When a neutral O interstitial in Ni2B [Pnma] (24-atom cell) is calculated with HSE03, the average DOS within approximately ±0.4 eV of the Fermi level is 0.311 states/eV per atom.

We ran DFT (LDA) on neutral He$_{i}$ in Ga$_{5}$RuY [P4/mmm] (28 atoms/cell) and found that its average DOS within approximately ±0.4 eV of the Fermi level is 0.313 states/eV per atom.